Calculated properties

formula & symmetry & method & remark & transverse speed of sound in a polycrystal [km/s] & elastic Debye temperature [K] \\
\hline
AlInS2 & C2/c, No. 15 & PBEsol & - & 1.751 & 203.7 \\
PdNb & Pmma, No. 51 & PBEsol & - & 2.573 & 343.5 \\
Ni8CoFeMn2 & Fmmm, No. 69 & MEAM (force field) & not the ground state & 2.971 & 441.3 \\
Sn5SrTe6 & C2/m, No. 12 & PBEsol & - & 2.015 & 209.7 \\
CaK2H3F & Immm, No. 71 & PBEsol+D4 & - & 3.092 & 384.3 \\
TiAl4O8 & C2/m, No. 12 & PBEsol & - & 5.205 & 794.8 \\
GaAlIn2S4 & P1, No. 1 & PBEsol & - & 1.902 & 218.8 \\
Y2LiO3H & Immm, No. 71 & r2SCAN & - & 4.514 & 682.4 \\
Mn3Cd3S2Se4 & P-3m1, No. 164 & PBEsol & not the ground state & 2.323 & 286.0 \\
Cu4Na2K2Te3Se & Cm, No. 8 & PET-OMAD-S+D3(BJ) (machine-learned potential) & - & 2.245 & 262.1 \\
Mg2Zn3O5 & Imm2 & PBEsol & - & 3.024 & 444.9 \\
SnPtS4 & Imma & PBEsol & - & 2.268 & 267.4 \\
IrY2Si & Amm2, No. 38 & PBEsol & - & 2.069 & 250.0 \\
HgMgS2 & Cm, No. 8 & PBEsol & - & 1.822 & 212.5 \\
Cs4Na4Po3Te & I4mm & PET-MAD-S 1.6 (machine-learned potential) & - & 1.252 & 119.6 \\
RbCsSb2STe3 & P1, No. 1 & PET-MAD-S 1.6 (machine-learned potential) & - & 0.996 & 94.79 \\
Ba3SSe2 & Immm & PBEsol & - & 2.201 & 224.9 \\
SnSi7 & Pmm2, No. 25 & r2SCAN & - & 4.486 & 529.9 \\
Cd2KCsAsP & C2/m, No. 12 & PET-MAD-S 1.6 (machine-learned potential) & - & 2.142 & 224.1 \\
TiAgCuFr2Se4 & C222, No. 21 & HISS+SOC & - & 1.582 & 167.2 \\
NbTaAs2P2 & P-1, No. 2 & PBEsol & - & 3.591 & 462.8 \\
SrLaPd6Au4 & Immm & PBEsol & - & 2.127 & 265.7 \\
Zn2Ta & I4/mmm, No. 139 & HSE06 & - & 2.529 & 336.9 \\
ZrMg2SO3 & Cm, No. 8 & PBEsol & - & 3.662 & 495.4 \\
ZrSnI4Cl2 & P-1, No. 2 & CAM-B3LYP & - & 1.370 & 131.3 \\
MgP2 & Pna21, No. 33 & PBEsol & - & 3.203 & 376.6 \\
BaAlGaO4 & Cc & MACE-MPA-0 (machine-learned potential) & - & 2.913 & 383.8 \\
HfZr7Si4 & Amm2 & PET-MAD-S 1.6 (machine-learned potential) & - & 3.414 & 418.1 \\
HfCs2Br4I2 & I4/mmm, No. 139 & PBEsol & - & 1.099 & 108.4 \\
Na2GeCl4 & Cmmm, No. 65 & HISS & - & 2.083 & 233.1 \\
CaPb4Se2S3 & C2/m & PET-OMat-S (machine-learned potential) & - & 1.983 & 217.3 \\
AlIrRhTa & Pmmm, No. 47 & r2SCAN & - & 2.457 & 334.0 \\